Computed values

2H-YCuO2, uniaxially strained by -1.6% along [0001] / PET-OMat-S (machine-learned potential) / energy relative to the unstrained cell 2.671 meV/atom / uniaxial stress, positive in tension -3.373 GPa
TlPbGaCl6 (P3) / PET-MAD-S 1.6 (machine-learned potential) / energy of formation -1.32 eV/atom
AgCu2Sn2 (P-6m2, No. 187) / DFT (LDA) / density of states within about 0.2 eV of the Fermi level 0.371 states/eV per atom
Sc2GaAlN4 (P4/mmm, No. 123) / hybrid DFT (HSE06) / volume 10.2 Å³/atom
Hf4SbC2As (P-6m2) / DFT-PBEsol / phonon-limited resistivity at 300 K 35.1 μΩ cm
MgTe2 (magnesium ditelluride) (Pnnm, No. 58) / DFT (r2SCAN) / calculated band gap 1.05 eV
Cs2HfBr4I2 (I4/mmm, No. 139) / rSCAN / volume 40.0 Å³/atom
Ag2InAlTe2Se2 (P1, No. 1) / optPBE-vdW / hole mass (harmonic mean over directions) 0.165 m_e
CuTaAl6 (P4/mmm) / MS2 (remark: doubtful: it includes the strain energy of another functional's geometry) / energy of formation -0.10 eV/atom
La2AgP2O (C2/m, No. 12) / DFT-PBEsol / volume 20.4 Å³/atom
Zr3PbO8 (P-43m, No. 215) / PBE0 / calculated smallest direct gap 4.654 eV
KNaZn2P2 (P4mm, No. 99) / B3PW91 / calculated smallest direct gap 1.934 eV
Ba2Li3Ge (R-3m, No. 166) / PET-MAD-S 1.6 (machine-learned potential) (remark: doubtful: it relaxed to a cell whose proportions differ from the given one's by over 8%) / lowest optical phonon at the zone centre (negative if imaginary) 33.21 cm⁻¹
InSbGeTe4 (R3m, No. 160), +2% equibiaxial strain in (0001) / r2SCAN+rVV10 / lattice constant a 4.338 Å / lattice constant c 39.76 Å / density 6.301 g/cm³ / mean distance to the nearest neighbour 2.965 Å / shortest distance from Sb to its first shell of neighbours 3.001 Å / longest distance from Sb to its first shell of neighbours 3.216 Å; vs observed: unstrained InSbGeTe4 (trigonal): density 6.4722 g/cm³ (X-ray density from lattice parameters)
PbP2O6 (C2/m, No. 12) / LDA+U / calculated smallest direct gap 4.499 eV
CsNaTa2O6 (Fm-3m, No. 225) / MACE-MPA-0+D3(BJ) (machine-learned potential) / energy of formation -2.70 eV/atom
Mg3ZnSi2O8 (P-3m1, No. 164) / rigid-ion Morse (force field) (remark: without LO-TO splitting) / top optical phonon 886 cm-1
Fr2AsCl5 (I4mm), -0.75% biaxial strain in the (001) plane / DFT-PBEsol / calculated band gap 3.04 eV
Au2Ga2Se3S (Pm, No. 6) / r2SCAN+D3(BJ) (remark: without LO-TO splitting) / top optical phonon 363 cm-1
NaSnIrH6 (P3m1, No. 156) / DFT (r2SCAN) / mean electron mass 0.67 m_e
Ca2ZnAl (Cmcm, No. 63) / DFT-PBEsol / density of states within about 0.2 eV of the Fermi level 0.669 states/eV per atom / shear modulus (Hill average) 22.77 GPa / Young's modulus (Hill average) 57.60 GPa / Poisson's ratio (Hill average) 0.265 / longitudinal speed of sound in a polycrystal 4.901 km/s / transverse speed of sound in a polycrystal 2.772 km/s
Ru4RhAl5 (P4/m, No. 83) / DFT-PBEsol / lowest optical phonon at the zone centre (negative if imaginary) 135.3 cm⁻¹ / resistivity from phonons at 300 K (in the basal plane) 10.78 μΩ cm / resistivity from phonons at 300 K (along c) 7.338 μΩ cm / electron-phonon coupling constant λ 0.302 / electrons' mean free path at 300 K 9.778 nm
NaZnAs (P4/nmm) / hybrid DFT (HSE06) / energy of formation -0.52 eV/atom
LiCaScF6 (P-6, No. 174) / DFT (r2SCAN) / density 3.562 g/cm³ / mean distance to the nearest neighbour 2.101 Å / lattice constant a 5.718 Å / lattice constant c 3.390 Å / mean distance from the Li site to its 9 nearest neighbours 2.435 Å
InAl3P2As2 (Cmm2) / DFT-PBEsol / volume 22.8 Å³/atom
LaCuPdIn (R3m, No. 160) / PET-OMat-S (machine-learned potential) (remark: without LO-TO splitting) / top optical phonon 169 cm-1
LaAlSe2 (P21), on the lattice of LaGaSe2 / PET-MAD-S 1.6 (machine-learned potential) (remark: without LO-TO splitting) / top optical phonon 299 cm-1
MgSc2Pd3 (P4/mmm, No. 123), at 2.5 GPa / MACE-MPA-0 (machine-learned potential) (remark: without LO-TO splitting) / top optical phonon 279 cm-1
Hg2Cd4SeTe5 (P3m1, No. 156) / DFT (r2SCAN) (remark: without LO-TO splitting) / top optical phonon 180 cm-1
ZnY3N (Pmmm, No. 47), at the lattice parameters of MgY3N / HSE12s (remark: without LO-TO splitting) / top optical phonon 361 cm-1
Mg2BeCd3Te6 (P3m1) / DFT (LDA) / mean electron mass 0.10 m_e
Be2CdZn2S5 (R3m), at 12 GPa / DFT-PBEsol / volume 16.1 Å³/atom